{"formula": "tetragonal CaRh2PdB", "sg": "P4/mmm", "xc": "DFT (r2SCAN)", "volume scaling exponent of the magnetic moment": 1.45, "bulk modulus of elasticity [GPa]": 157}
{"formula": "monoclinic C5H6O4Zn", "sg": "P2/c", "xc": "r2SCAN+rVV10", "mean Zn Bader volume [Å3]": 10.5, "mean H Bader volume [Å3]": 6.2, "mean C Bader volume [Å3]": 7.1, "mean O Bader volume [Å3]": 15.7}
{"formula": "triclinic C15H22AlNO", "sg": "P-1", "xc": "r2SCAN+rVV10", "absolute value of the nuclear quadrupole coupling constant of aluminum [MHz]": 22.1, "frequency of the uppermost Al NQR line [MHz]": 6.32, "electric field gradient V_zz at O [×10²¹ V/m²]": -19.4, "EFG asymmetry parameter η at the O site": 0.66, "absolute value of the nuclear quadrupole coupling constant of oxygen [MHz]": 12.0, "frequency of the uppermost O NQR line [MHz]": 3.35}
{"formula": "hexagonal Sc4ZnGeC2", "sg": "P-6m2", "xc": "DFT (r2SCAN)", "elastic constant C11 [GPa]": 193, "elastic constant C12 [GPa]": 59.0, "elastic constant C13 [GPa]": 47.8, "elastic constant C33 [GPa]": 155, "elastic constant C44 [GPa]": 51.1}
{"formula": "orthorhombic PrFeSb3", "sg": "Pbcm", "xc": "DFT (r2SCAN)", "electric field gradient V_zz at Fe [×10²¹ V/m²]": -3.77, "EFG asymmetry parameter η at the Fe site": 0.37}
{"formula": "Cr2PaIO8", "sg": "Cmmm", "xc": "DFT (r2SCAN)", "heat of formation [eV/atom]": -2.06}
{"formula": "Hf6AgAs2", "sg": "P-62m", "xc": "DFT (r2SCAN)", "shear modulus of elasticity [GPa]": 66.9, "Young's modulus of elasticity [GPa]": 173, "Poisson's ratio": 0.29, "density ρ [g/cm^3]": 12.5, "bulk modulus of elasticity [GPa]": 138, "universal elastic anisotropy index": 0.51}
{"formula": "triclinic Li2FeV(PO4)2(OH)2", "sg": "P-1", "xc": "r2SCAN+U", "m_e* at 8° from c [m0]": 7.0, "m_e* (17° from a*) [m0]": 29}